Computed values

We ran r2SCAN with half a core hole on an O atom (neighbours Ga at 1.82 Å (which has 4 O), Ga at 1.89 Å (5 O), In at 2.14 Å (6 O)) in indium gallium oxide (amorphous, 1 In per 5 Ga) (melt-quench model no. 6, without defects, 1 eV smearing, energy calibration from the experimental ZnO peak position) (remark: not checked against measurements; a learned potential made the glass) and found that its σ_peak (O K-edge absorption, 1st of 3 peaks) is 0.98 Mb, its oxygen K-edge photoabsorption cross section at peak 2 of 3 is 0.92 Mb and its oxygen K-edge X-ray absorption cross section at peak 3 of 3 is 1.27 Mb.